Computed values

DFT-r2SCAN run on Al on Si's site with added H near the interface of nitrided SiO2 on the polar faces of 4H-SiC, 0.5 Å deep on the 4H-SiC side of interface 1, nitrided SiO₂/Si-face 4H-SiC(0001) (remark: one site in one model; shallow levels aren't counted; its depth differs with its charge) finished: lowest-formation-energy charge state with the Fermi level at the valence band edge of 4H-SiC = 0.00 e, thermodynamically stable charge state with the Fermi level at the 4H-SiC CBM = -2 e